Q: What does r2SCAN+D4 give for GeCl3 (space group R-3)?
A: The min ω_opt(Γ) is 35 1/cm and the frequency of the highest optical mode at the Γ point (LO–TO splitting included) is 453 1/cm.